Q: What does PBEsol give for Mg₂BaP₂ in P3̄m1?
A: The computed energy band gap is 1.1 eV.

Task: estimate the PBE0 result for Ge3Si in P3m1 (-0.75% biaxial strain in the (0001) plane).
Answer: computed energy band gap 1.5 eV